When Pd$_{2}$PtGe (palladium platinum germanide) in #69 is calculated with HSE06, the calculated E$_{g}$ (with SOC) is 0.00 eV.
When Sc3Sb in Pmmn is calculated with r²SCAN, the calculated E$_{g}$ (with SOC) is 0.00 eV.
When the Y-Au-Ga compound Y$_{2}$Au$_{3}$Ga in #25 is calculated with r²SCAN, the calculated E$_{g}$ (with SOC) is 0.00 eV.
We ran r²SCAN on Ta$_{2}$Se$_{3}$ (tantalum selenide) in #12 and found that its calculated E$_{g}$ (with SOC) is 0.00 eV.